DFT results

W2CoIr5 (Amm2, no. 38) was studied in DFT-r2SCAN, where its electronic DOS at the Fermi energy equals 0.60 per eV per atom.